- aluminium nitride, chromium atom occupying an aluminum lattice site (Cr_Al), charge +2, spin 1/2, about Cs symmetry, nucleus: Al with 4 N at 1.87 to 1.98 Å, 3.12 Å from the atom with the most spin: DD-PBE0 on HSE06 geometries ²⁷Al quadrupolar coupling constant 9.34 MHz, Voronoi spin population of the atom 0.001 electrons
- sapphire (aluminium oxide), lead atom occupying an aluminum lattice site (Pb_Al), charge 0, spin 1/2, about C3 symmetry, nucleus: Al with 6 O at 1.81 to 1.99 Å, 3.17 Å from the atom with the most spin, mean of 3 alike: PBEsol on HSE06 geometries ²⁷Al quadrupolar coupling constant -4.06 MHz, Voronoi spin population of the atom 0.000 electrons